Computed values

DFT-PBEsol gives neutral aluminum on the scandium site in AlSc2N3 (P-3m1) (24-atom supercell) a mean outward shift of the defect site's first shell of neighbours of -0.059 Å and a largest shift of a host atom of 0.078 Å.